{"formula": "magnesium yttrium rhodium phosphide (MgY2Rh4P3)", "sg": "C222, No. 21", "case": "hafnium dopant on an yttrium site, 1/6 substitution", "xc": "r2SCAN", "substitutional energy [eV]": 1.18}
{"formula": "Y4SiAsS2", "sg": "P2/m, No. 10", "case": "germanium dopant on a silicon site, 1/4 substitution", "xc": "PET-OMAD-S (machine-learned potential)", "substitutional energy [eV]": -0.36}